Calculated properties

Compound & Space group & Case & Theory & Remark & Result \\
\hline
Pb$_2$ZrTiO$_6$ & R3m & interstitial palladium (Pd$_\text{i}$), at the chemical-potential limit giving the lowest formation energy, Δμ(Pd) = 0 eV (elemental reference) & r2SCAN with HSE06 band edges & a lower state may be missing; not checked against measurements & formation energy at the VBM for charge state +4 -3.44 eV; formation energy at the VBM for charge state +3 -2.49 eV; formation energy at the VBM for charge state +2 -1.54 eV; formation energy at the VBM for charge state +1 0.61 eV; formation energy at the VBM for charge state 0 2.95 eV; defect formation enthalpy with the Fermi energy at midgap 2.33 eV \\
Mg$_3$CdTe$_4$ & P$\bar{4}$3m & tin substitutional on cadmium (Sn$_\text{Cd}$), ordered alloy, at the chemical-potential limit that minimizes the defect formation energy, μ_Sn = 0 eV and μ_Cd = -0.47 eV referenced to the elements & r2SCAN+rVV10 with HSE06 band edges & not checked against measurements & formation energy at the VBM for charge state +2 -1.02 eV; formation energy at the VBM for charge state +1 -0.24 eV; formation energy at the VBM for charge state 0 1.05 eV; formation energy at the VBM for charge state -1 3.94 eV; formation energy at the VBM for charge state -2 7.21 eV; defect formation enthalpy with the Fermi energy at midgap 1.05 eV \\